{"compound": "SrSm2Se4 (1 1 0)", "space_group": "I-42d", "method": "r2SCAN+rVV10", "surface energy σ [J m⁻²]": 0.85}
{"compound": "In4SnO8", "space_group": "C2/m", "system": "(20-1) surface", "method": "r²SCAN", "surface energy σ [J m⁻²]": 0.83}
{"compound": "U2NiC3", "space_group": "Pnma", "system": "(102) surface", "method": "r²SCAN", "surface energy σ [J m⁻²]": 1.79}
{"compound": "Nd3FeO6 (1 3 1)", "space_group": "Cmc21", "method": "r²SCAN", "remark": "may be polar", "surface energy σ [J m⁻²]": 1.20}
{"compound": "Y2Ni2In (0 4 1)", "space_group": "Cmmm", "system": "ISPIN = 1", "method": "GGA-PBEsol", "surface energy σ [J m⁻²]": 1.31}
{"compound": "AgV2O6 (0 1 -1)", "space_group": "P-1", "method": "r²SCAN", "surface energy σ [J m⁻²]": 0.46}
{"compound": "Sr2P2S6", "space_group": "P21/c", "system": "(010) surface", "method": "r²SCAN", "surface energy σ [J m⁻²]": 0.38}
{"compound": "MgZnS2", "space_group": "Pna21", "system": "(320) surface", "method": "r2SCAN+rVV10", "surface energy σ [J m⁻²]": 0.68}
{"compound": "Sc4GeN3 (10-12)", "space_group": "P63/mmc", "method": "r²SCAN", "surface energy σ [J m⁻²]": 1.82}
{"compound": "TaPt3 (1 0 0)", "space_group": "Pmmn", "method": "r2SCAN+rVV10", "surface energy σ [J m⁻²]": 2.40}
{"compound": "Y16TaMo15O48 (0 1 1)", "space_group": "P-1", "method": "r2SCAN+U", "surface energy σ [J m⁻²]": 1.44}
{"compound": "magnesium (2 2 1)", "space_group": "P4132", "method": "r2SCAN+rVV10", "surface energy σ [J m⁻²]": 0.79, "experimental value": "Mg (P63/mmc): mean surface energy 0.79 J/m²"}